{"compound": "bare Ru(0001) surface", "system": "N atom (in C4H10NSi; bonded to 2 C and Si, and to Ru of the surface) of reacted SiH3(NEt2) (split into C4H10NSi (on Ru) and 3 × H (on Ru)), coverage 0.99 per nm²", "method": "PBEsol ΔSCF on r2SCAN+rVV10 geometries", "remark": "not checked against measurements; other products may be lower", "core-level N 1s binding-energy shift (relative to N bonded to 2 C and Si in gaseous SiH3(NEt2), after adding the adsorbate-free surface's work function) [eV]": -0.25}
{"compound": "(2×2)-O_fcc/Ir(111) at θ_O = 0.25", "system": "N atom (bonded to N, and to Ir of the surface) of intact adsorbed N2, coverage 0.98 per nm²", "method": "r2SCAN ΔSCF on r2SCAN+rVV10 geometries", "remark": "not checked against measurements", "N 1s core-level shift vs. N-bonded N in gaseous N2 (adsorbate-free surface work function added to the binding energy) [eV]": -3.56, "nitrogen 1s binding energy shift excluding final-state relaxation (measured from N bonded to one neighbouring N in N2 vapour, aligned to the vacuum level by adding the adsorbate-free work function) [eV]": 1.74, "final-state relaxation contribution to the N 1s chemical shift referenced to N bonded to N in the free N2 molecule with the pre-adsorption surface work function added [eV]": -5.30}
{"compound": "wurtzite aluminum nitride", "system": "H–Zn defect pair (H_i–Zn_Al), charge 0, atom: N with 1 H at 1.02 Å and 3 Al at 1.89 Å, 1.0 Å from the defect", "method": "HSE06 ΔSCF on r2SCAN geometries", "remark": "such values missed their lab check", "N 1s core-level shift relative to the perfect crystal [eV]": 1.10}
{"compound": "bare Si(100) slab with p(2×2) dimer buckling", "system": "N atom (in C2H6N; bonded to 2 C, and to Si of the surface) of the adsorbed product of the step SiMe3(NMe2) → SiMe3* + NMe2*, coverage 0.85 per nm²", "method": "r2SCAN ΔSCF on r2SCAN+rVV10 geometries", "remark": "not checked against measurements; the product may have lower forms", "XPS chemical shift of N 1s with respect to N bonded to 2 C and one Si in gaseous (dimethylamino)trimethylsilane [eV]": -0.64, "initial-state N 1s binding-energy shift vs. N bound to 2 C and Si in gas-phase (dimethylamino)trimethylsilane (DMATMS) [eV]": 1.35, "final-state term of ΔEB(N 1s) relative to N bonded to 2 C and Si in gaseous (CH3)3SiN(CH3)2 [eV]": -1.99}
{"compound": "OH-terminated m-HfO2(-111) (terminal OH: 2.3 nm⁻², bridging OH: 2.3 nm⁻²)", "system": "N atom (bonded to 3 F, and to Hf of the surface) of intact adsorbed NF3, coverage 0.76 per nm²", "method": "r2SCAN ΔSCF on r2SCAN+rVV10 geometries", "remark": "not checked against measurements; at best metastable, as a reacted form is lower; less sure, as electrons probably drifted into a level that the hole pulls down", "ΔBE(N 1s) vs. gas-phase NF3 (reference N bonded to 3 F) [eV]": -1.71, "screening contribution to the N 1s binding energy shift with respect to N bound to 3 F atoms in gaseous NF3 [eV]": -2.51}
{"compound": "Al2O3/Al0.25Ga0.75N(0001)", "system": "N atom (bonded to 3 Al at 1.91 to 1.95 Å and 1 Ga at 1.97 Å; 3.5 Å into the Al0.25Ga0.75N from the interface at the N face (000-1) of Al0.25Ga0.75N) in a stack", "method": "r2SCAN ΔSCF on HSE06 geometries", "remark": "atoms' shifts narrowly missed their lab check; one small model of the interface; the glass has partly ordered", "N 1s core-level shift with respect to the mean binding energy in the Al0.25Ga0.75N interior [eV]": -0.08}
{"compound": "bare NiAl(110) surface", "system": "N atom (bonded to 2 Ni and 3 Al of the surface) of reacted NF3 (split into N (on Al and Ni) and 3 × F (on Al)), coverage 1.08 per nm²", "method": "RPBE ΔSCF on r2SCAN+rVV10 geometries", "remark": "not checked against measurements; other products may be lower", "XPS chemical shift of N 1s vs. N bonded to 3 F in NF3(g) (adsorbate-free surface work function added) [eV]": -12.67}
{"compound": "a-SiO2 (4.1 OH/nm²)", "system": "N atom (in C4H12N2Zr; bonded to 2 C and Zr; one of 2 alike) of the adsorbed product of the step O-H* + O-Zr(NMe2)3* → (O)2Zr(NMe2)2* + HNMe2 (earlier: Zr(NMe2)4 binds at O-H and loses NMe2 as HNMe2), coverage 0.69 per nm²", "method": "r2SCAN ΔSCF on r2SCAN+rVV10 geometries", "remark": "not checked against measurements; one small patch, and a learned potential made the glass; the surface is metastable, as it has a lower form; the product may have lower forms", "ΔBE(N 1s) relative to N bound to 2 C and Zr in Zr(NMe2)4(g) [eV]": 0.59, "N 1s core-level shift excluding final-state screening (vs. N coordinated to 2 C and one Zr in Zr(NMe2)4 gas) [eV]": 1.09, "final-state (screening) part of the N 1s shift (relative to N bonded to 2 C and Zr in gaseous Zr(NMe2)4) [eV]": -0.50}
{"compound": "SiO2 over Si3N4 (model #2)", "system": "N atom (bonded to 3 Si at 1.71 to 1.74 Å; 1.7 Å from the defect's centre; 0.4 Å into the amorphous Si3N4 from the interface) at a Si dangling bond (backed by three N) (charge +1; 2.0 Å into the amorphous Si3N4 from the interface) in a stack", "method": "r2SCAN ΔSCF on HSE06 geometries", "remark": "atoms' shifts narrowly missed their lab check; one small model of the interface", "N 1s XPS peak shift toward higher binding energy from the average position inside the amorphous Si3N4 before the defect is introduced [eV]": 1.63}
{"compound": "Si(001)–Si3N4 interface", "system": "N atom (bonded to 3 Si at 1.69 to 1.85 Å; 3.3 Å from the defect's centre; 2.0 Å into the amorphous Si3N4 from the interface) at interstitial H (charge -1; 1.1 Å into the amorphous Si3N4 from the interface) in a stack", "method": "r2SCAN ΔSCF on HSE06 geometries", "remark": "atoms' shifts narrowly missed their lab check; one small model of the interface", "N 1s XPS peak shift toward higher binding energy from the average position inside the amorphous Si3N4 before the defect is introduced [eV]": -1.48}
{"compound": "HZO (HfZrO4)", "space_group": "Pc", "system": "N–Mg defect pair (N_O–Mg_Hf), polar orthorhombic phase, Hf and Zr in alternate (001) planes, charge -1, on the O site with 2 Hf at 2.04 to 2.14 Å and 1 Zr at 2.17 Å, atom: N with 1 O at 1.52 Å, 1 Hf at 2.11 Å, 2 Zr at 2.19 to 2.69 Å and 1 Mg at 2.27 Å, part of the defect", "method": "r2SCAN ΔSCF", "remark": "such values missed their lab check", "N 1s core-level binding energy shift relative to substitutional N on the O site in charge state -1 [eV]": 1.98, "N 1s initial-state CLS vs. N_O (q = -1) [eV]": 1.79, "N 1s XPS shift due to final-state effects (referenced to nitrogen substituting for oxygen in the -1 charge state) [eV]": 0.19}
{"compound": "β-Si3N4", "space_group": "P63/m", "system": "Ge on Si's site next to a vacancy of Si, charge -2, on the N site with 3 Si at 1.73 Å, atom: N with 2 Si at 1.62 to 1.63 Å, 1.9 Å from the defect", "method": "PBEsol ΔSCF on r2SCAN geometries", "remark": "such values missed their lab check", "N 1s XPS chemical shift vs. the equivalent site in the defect-free crystal [eV]": -3.40, "ΔEB(N 1s) relative to the perfect-crystal N site average [eV]": -3.30}
{"compound": "Si3N4 on the polar faces of Al0.25Ga0.75N", "system": "N atom (bonded to 3 Si at 1.74 to 1.82 Å; 1.8 Å from the defect's centre; 1.8 Å into the amorphous Si3N4 from the interface at the N face (000-1) of Al0.25Ga0.75N) at a Si dangling bond (backed by three N) (charge 0; spin moment 1 μB; 1.0 Å into the amorphous Si3N4 from the interface at the N face (000-1) of Al0.25Ga0.75N) in a stack", "method": "PBEsol ΔSCF on HSE06 geometries", "remark": "atoms' shifts narrowly missed their lab check; one small model of the interface; the mean of any spin-split line; includes this model's interface dipole", "N 1s core-level shift (CLS) from the mean binding energy inside the Al0.25Ga0.75N in the absence of the defect [eV]": 0.38}
{"compound": "Mo(110)-(2×1)-O (θ = 1/2, 3-fold hollow sites)", "system": "N atom (in C6H18N3Ti; bonded to 2 C and Ti, and to Mo of the surface) of the adsorbed product of the step Ti(NMe2)4 → Ti(NMe2)3* + NMe2*, coverage 0.89 per nm²", "method": "r2SCAN ΔSCF on r2SCAN+rVV10 geometries", "remark": "not checked against measurements; the product may have lower forms", "N 1s binding energy shift with respect to N bound to 2 C and one Ti in gas-phase TDMAT (work function of the adsorbate-free surface added) [eV]": 0.42, "initial-state part of the N 1s shift (relative to N bonded to 2 C and Ti in gaseous Ti(NMe2)4, after adding the adsorbate-free surface's work function) [eV]": 2.56, "final-state (screening) part of the N 1s shift (relative to N bonded to 2 C and Ti in gaseous Ti(NMe2)4, after adding the adsorbate-free surface's work function) [eV]": -2.14}
{"compound": "a-Al2O3 (7.2 OH/nm²)", "system": "N atom (bonded to 2 C and Mo) of intact adsorbed Mo(NMe2)4, coverage 0.90 per nm²", "method": "r2SCAN ΔSCF on r2SCAN+rVV10 geometries", "remark": "not checked against measurements; one small patch, and a learned potential made the glass; the surface is metastable, as it has a lower form; at best metastable, as a reacted form is lower", "core-level N 1s binding-energy shift (relative to N bonded to 2 C and Mo in gaseous Mo(NMe2)4) [eV]": 0.90, "initial-state part of the N 1s shift (relative to N bonded to 2 C and Mo in gaseous Mo(NMe2)4) [eV]": 1.68, "final-state (screening) part of the N 1s shift (relative to N bonded to 2 C and Mo in gaseous Mo(NMe2)4) [eV]": -0.78}
{"compound": "β-gallium(III) oxide", "system": "N–C defect pair (N_O–C_O), charge -1, on the O site with 3 Ga at 1.84 to 1.94 Å, atom: N with 1 C at 1.56 Å and 3 Ga at 1.92 to 2.00 Å, part of the defect", "method": "HSE06 ΔSCF on r2SCAN geometries", "remark": "such values missed their lab check", "N 1s core-level binding energy shift relative to substitutional N on the O site in charge state -1 [eV]": 1.80}